CrS₆F₂ (space group No. 12) by r2SCAN+rVV10 shifted to the HSE06 gap => refractive index extrapolated to infinite wavelength 2.30, electronic contribution to the dielectric constant 5.29, real refractive index (589 nm) 2.51, optical anisotropy Δn in the long-wavelength limit 0.542, birefringence (λ = 589 nm) 0.760, direct absorption edge (α = 1 μm⁻¹) 2.21 eV
GeBr₂ (space group No. 64) by r2SCAN+rVV10 shifted to the HSE06 gap => refractive index extrapolated to infinite wavelength 2.42, electronic contribution to the dielectric constant 5.83, real refractive index (589 nm) 2.57, optical anisotropy Δn in the long-wavelength limit 0.105, birefringence (λ = 589 nm) 0.132, V-number 12
SrGaH₅ (space group No. 62) by r2SCAN shifted to the HSE06 gap => refractive index extrapolated to infinite wavelength 1.87, electronic contribution to the dielectric constant 3.51, real refractive index (589 nm) 1.93, optical anisotropy Δn in the long-wavelength limit 0.035, birefringence (λ = 589 nm) 0.040, V-number 24
RbTl₂NbBr₈ (space group No. 10) by r2SCAN+rVV10 shifted to the HSE06 gap => refractive index extrapolated to infinite wavelength 2.48, electronic contribution to the dielectric constant 6.17, real refractive index (589 nm) 1.82, optical anisotropy Δn in the long-wavelength limit 0.526, birefringence (λ = 589 nm) 1.097, direct absorption edge (α = 1 μm⁻¹) 1.22 eV
C₅H₇Br₃N₂ (space group No. 14) by r2SCAN+rVV10 shifted to the HSE06 gap => refractive index extrapolated to infinite wavelength 1.80, electronic contribution to the dielectric constant 3.24, real refractive index (589 nm) 1.84, optical anisotropy Δn in the long-wavelength limit 0.204, birefringence (λ = 589 nm) 0.225, V-number 29
GeSi₂As₄ (space group No. 121) by r2SCAN shifted to the HSE06 gap => refractive index extrapolated to infinite wavelength 3.68, electronic contribution to the dielectric constant 13.6, real refractive index (589 nm) 4.93, optical anisotropy Δn in the long-wavelength limit 0.058, birefringence (λ = 589 nm) 0.511, direct absorption edge (α = 1 μm⁻¹) 1.68 eV
IrTeI (space group No. 11) by r2SCAN+rVV10 shifted to the HSE06 gap => refractive index extrapolated to infinite wavelength 3.41, electronic contribution to the dielectric constant 11.6, real refractive index (589 nm) 4.15, optical anisotropy Δn in the long-wavelength limit 0.558, birefringence (λ = 589 nm) 0.878, direct absorption edge (α = 1 μm⁻¹) 1.59 eV
C₁₆H₁₆N₄O₃ (space group No. 2) by r2SCAN+rVV10 shifted to the HSE06 gap => refractive index extrapolated to infinite wavelength 1.93, electronic contribution to the dielectric constant 3.72, real refractive index (589 nm) 2.20, optical anisotropy Δn in the long-wavelength limit 0.839, birefringence (λ = 589 nm) 1.377, direct absorption edge (α = 1 μm⁻¹) 2.67 eV
Pr₆N₃S₄Cl (space group No. 62) by r2SCAN shifted to the HSE06 gap => refractive index extrapolated to infinite wavelength 2.50, electronic contribution to the dielectric constant 6.26, real refractive index (589 nm) 2.74, optical anisotropy Δn in the long-wavelength limit 0.079, birefringence (λ = 589 nm) 0.069, direct absorption edge (α = 1 μm⁻¹) 2.03 eV
In₃(PO₄)₂ (space group No. 220) by r2SCAN shifted to the HSE06 gap => refractive index extrapolated to infinite wavelength 1.90, electronic contribution to the dielectric constant 3.60, real refractive index (589 nm) 1.95, V-number 25, direct absorption edge (α = 1 μm⁻¹) 4.48 eV, calculated optical absorption onset relative to E_g 0.00 eV
CsSrBi (space group No. 129) by r2SCAN+rVV10 shifted to the HSE06 gap => refractive index extrapolated to infinite wavelength 2.57, electronic contribution to the dielectric constant 6.62, real refractive index (589 nm) 3.40, optical anisotropy Δn in the long-wavelength limit 0.008, birefringence (λ = 589 nm) 0.409, direct absorption edge (α = 1 μm⁻¹) 1.78 eV
Ba₂LaCu₅S₆ (space group No. 12) by r2SCAN shifted to the HSE06 gap => refractive index extrapolated to infinite wavelength 2.59, electronic contribution to the dielectric constant 6.73, real refractive index (589 nm) 2.85, optical anisotropy Δn in the long-wavelength limit 0.089, birefringence (λ = 589 nm) 0.106, direct absorption edge (α = 1 μm⁻¹) 2.36 eV
AgHg₂RhF₈ (space group No. 10) by r2SCAN+rVV10 shifted to the HSE06 gap => refractive index extrapolated to infinite wavelength 1.86, electronic contribution to the dielectric constant 3.45, real refractive index (589 nm) 1.94, optical anisotropy Δn in the long-wavelength limit 0.115, birefringence (λ = 589 nm) 0.153, direct absorption edge (α = 1 μm⁻¹) 2.40 eV
Ac₅Bi₂O₁₀Cl (space group No. 12) by r2SCAN shifted to the HSE06 gap => refractive index extrapolated to infinite wavelength 2.03, electronic contribution to the dielectric constant 4.12, real refractive index (589 nm) 2.08, optical anisotropy Δn in the long-wavelength limit 0.051, birefringence (λ = 589 nm) 0.057, V-number 28
KScBr₄ (space group No. 15) by r2SCAN+rVV10 shifted to the HSE06 gap => refractive index extrapolated to infinite wavelength 1.83, electronic contribution to the dielectric constant 3.35, real refractive index (589 nm) 1.88, optical anisotropy Δn in the long-wavelength limit 0.068, birefringence (λ = 589 nm) 0.083, V-number 22
CsK₂Yb(PO₄)₂ (space group No. 164) by r2SCAN shifted to the HSE06 gap => refractive index extrapolated to infinite wavelength 1.59, electronic contribution to the dielectric constant 2.52, real refractive index (589 nm) 1.60, optical anisotropy Δn in the long-wavelength limit 0.002, birefringence (λ = 589 nm) 0.002, V-number 58
K₃OCl (space group No. 62) by r2SCAN+rVV10 shifted to the HSE06 gap => refractive index extrapolated to infinite wavelength 1.61, electronic contribution to the dielectric constant 2.58, real refractive index (589 nm) 1.67, optical anisotropy Δn in the long-wavelength limit 0.003, birefringence (λ = 589 nm) 0.004, direct absorption edge (α = 1 μm⁻¹) 2.46 eV
RaLa₂PtO₅ (space group No. 127) by r2SCAN shifted to the HSE06 gap => refractive index extrapolated to infinite wavelength 2.22, electronic contribution to the dielectric constant 4.95, real refractive index (589 nm) 2.29, optical anisotropy Δn in the long-wavelength limit 0.037, birefringence (λ = 589 nm) 0.047, V-number 25
C13H17NO3 (space group P-1) by r2SCAN+rVV10 shifted to the HSE06 gap => refractive index extrapolated to infinite wavelength 1.73, electronic contribution to the dielectric constant 3.01, real refractive index (589 nm) 1.79, optical anisotropy Δn in the long-wavelength limit 0.363, birefringence (λ = 589 nm) 0.444, V-number 18
MgCdS₂ (space group No. 156) by r2SCAN shifted to the HSE06 gap => refractive index extrapolated to infinite wavelength 2.12, electronic contribution to the dielectric constant 4.48, real refractive index (589 nm) 2.21, optical anisotropy Δn in the long-wavelength limit 0.017, birefringence (λ = 589 nm) 0.014, V-number 16
TiSnTe₆ (space group No. 12) by r2SCAN+rVV10 shifted to the HSE06 gap => refractive index extrapolated to infinite wavelength 4.62, electronic contribution to the dielectric constant 21.3, real refractive index (589 nm) 3.99, optical anisotropy Δn in the long-wavelength limit 1.824, birefringence (λ = 589 nm) 1.072, direct absorption edge (α = 1 μm⁻¹) 0.81 eV
MnRh₅Se₈ (space group No. 216) by r2SCAN shifted to the HSE06 gap => refractive index extrapolated to infinite wavelength 5.17, electronic contribution to the dielectric constant 26.7, real refractive index (589 nm) 3.74, direct absorption edge (α = 1 μm⁻¹) 0.86 eV, calculated optical absorption onset relative to E_g 0.23 eV, direct absorption edge (α = 10 μm⁻¹) 0.96 eV
C₁₈H₁₇NO₃S (space group No. 2) by r2SCAN+rVV10 shifted to the HSE06 gap => refractive index extrapolated to infinite wavelength 1.91, electronic contribution to the dielectric constant 3.66, real refractive index (589 nm) 2.04, optical anisotropy Δn in the long-wavelength limit 0.617, birefringence (λ = 589 nm) 0.816, V-number 7.1
K2PbZnCl6 (space group R-3) by r2SCAN+rVV10 shifted to the HSE06 gap => refractive index extrapolated to infinite wavelength 1.84, electronic contribution to the dielectric constant 3.39, real refractive index (589 nm) 1.89, optical anisotropy Δn in the long-wavelength limit 0.040, birefringence (λ = 589 nm) 0.044, V-number 24
C₁₅H₁₅O₂RuS (space group No. 2) by r2SCAN+rVV10 shifted to the HSE06 gap => refractive index extrapolated to infinite wavelength 1.90, electronic contribution to the dielectric constant 3.62, real refractive index (589 nm) 1.97, optical anisotropy Δn in the long-wavelength limit 0.211, birefringence (λ = 589 nm) 0.266, V-number 17
KCoNpCl₆ (space group No. 149) by r2SCAN+U+rVV10 shifted to the HSE06 gap => refractive index extrapolated to infinite wavelength 1.71, electronic contribution to the dielectric constant 2.92, real refractive index (589 nm) 1.74, optical anisotropy Δn in the long-wavelength limit 0.060, birefringence (λ = 589 nm) 0.076, direct absorption edge (α = 1 μm⁻¹) 2.73 eV
BaSO₃ (space group No. 11) by r2SCAN shifted to the HSE06 gap => refractive index extrapolated to infinite wavelength 1.74, electronic contribution to the dielectric constant 3.04, real refractive index (589 nm) 1.77, optical anisotropy Δn in the long-wavelength limit 0.086, birefringence (λ = 589 nm) 0.089, V-number 52
KTe₃O₆F (space group No. 148) by r2SCAN shifted to the HSE06 gap => refractive index extrapolated to infinite wavelength 1.97, electronic contribution to the dielectric constant 3.87, real refractive index (589 nm) 2.02, optical anisotropy Δn in the long-wavelength limit 0.167, birefringence (λ = 589 nm) 0.189, V-number 24
Rb₂CaFeF₆ (space group No. 139) by r2SCAN+U shifted to the HSE06 gap => refractive index extrapolated to infinite wavelength 1.49, electronic contribution to the dielectric constant 2.22, real refractive index (589 nm) 1.50, optical anisotropy Δn in the long-wavelength limit 0.002, birefringence (λ = 589 nm) 0.002, V-number 84
PdGeSbO₆ (space group No. 15) by r2SCAN shifted to the HSE06 gap => refractive index extrapolated to infinite wavelength 2.55, electronic contribution to the dielectric constant 6.49, real refractive index (589 nm) 3.25, optical anisotropy Δn in the long-wavelength limit 0.144, birefringence (λ = 589 nm) 0.454, direct absorption edge (α = 1 μm⁻¹) 1.73 eV
LiUF₅ (space group No. 88) by r2SCAN+U shifted to the HSE06 gap => refractive index extrapolated to infinite wavelength 1.58, electronic contribution to the dielectric constant 2.49, real refractive index (589 nm) 1.59, optical anisotropy Δn in the long-wavelength limit 0.015, birefringence (λ = 589 nm) 0.018, V-number 50
RbInZrF₆ (space group No. 163) by r2SCAN shifted to the HSE06 gap => refractive index extrapolated to infinite wavelength 1.67, electronic contribution to the dielectric constant 2.79, real refractive index (589 nm) 1.73, optical anisotropy Δn in the long-wavelength limit 0.139, birefringence (λ = 589 nm) 0.233, V-number 12